Calculated properties

crystal & case & method & remark & result \\
\hline
PtF$_{3}$ adsorbed on the Pt(111) surface & - & rev-vdW-DF2 & - & zero-point energy change on adsorption 0.04 eV; net Bader charge on the adsorbate -0.61 e; work function change on adsorption (one adsorbate per 1.29 nm²) 0.84 eV; highest harmonic wavenumber of the adsorbate 565 cm-1 \\
Al(acac)Cl2 adsorbed on Al/Cu-terminated θ-CuAl2(101) & acac: acetylacetonate & rev-vdW-DF2 & some starts fell apart, so it may be short-lived & zero-point energy change on adsorption -0.02 eV; net Bader charge on the adsorbate -1.41 e; work function change on adsorption (one adsorbate per 1.88 nm²) 0.09 eV; highest harmonic wavenumber of the adsorbate 3055 cm-1 \\
SiCl$_{3}$F adsorbed on Ti$_{5}$Si$_{3}$(0001) exposing both Si and Ti atoms & - & rev-vdW-DF2 & the program warned about an electronic state & zero-point energy change on adsorption -0.01 eV; net Bader charge on the adsorbate -1.27 e; work function change on adsorption (one adsorbate per 1.44 nm²) 0.47 eV; highest harmonic wavenumber of the adsorbate 815 cm-1 \\
Ni(acac)2 adsorbed on Al-terminated NiAl(100) & acac: acetylacetonate & rev-vdW-DF2 & - & zero-point energy change on adsorption -0.14 eV; net Bader charge on the adsorbate -5.48 e; work function change on adsorption (one adsorbate per 1.49 nm²) -0.68 eV; highest harmonic wavenumber of the adsorbate 3035 cm-1 \\
HN(CH3)2 adsorbed on Al/Cu-terminated η2-CuAl(001) (axes b < c < a) & - & rev-vdW-DF2 & - & zero-point energy change on adsorption 0.07 eV; net Bader charge on the adsorbate -0.12 e; work function change on adsorption (one adsorbate per 1.23 nm²) -0.74 eV; highest harmonic wavenumber of the adsorbate 3191 cm-1 \\
AlH2(dmap) adsorbed on Al-terminated Ni2Al3(10-11) & dmap: 1-dimethylamino-2-propoxide & rev-vdW-DF2 & - & zero-point energy change on adsorption 0.07 eV; net Bader charge on the adsorbate -0.69 e; work function change on adsorption (one adsorbate per 1.21 nm²) -1.46 eV; highest harmonic wavenumber of the adsorbate 3043 cm-1 \\
SiHCl$_{3}$ on ZrSi$_{2}$(021) (axes c < a < b), Si termination & - & rev-vdW-DF2 & - & zero-point energy change on adsorption 0 eV; net Bader charge on the adsorbate -0.08 e; work function change on adsorption (one adsorbate per 0.92 nm²) -0.09 eV; highest harmonic wavenumber of the adsorbate 2148 cm-1 \\
Al(CH$_{3}$)F$_{2}$ adsorbed on the Rh(100) surface & - & rev-vdW-DF2 & some starts fell apart, so it may be short-lived & zero-point energy change on adsorption 0 eV; net Bader charge on the adsorbate 0.00 e; work function change on adsorption (one adsorbate per 1.16 nm²) 0.12 eV; highest harmonic wavenumber of the adsorbate 3027 cm-1 \\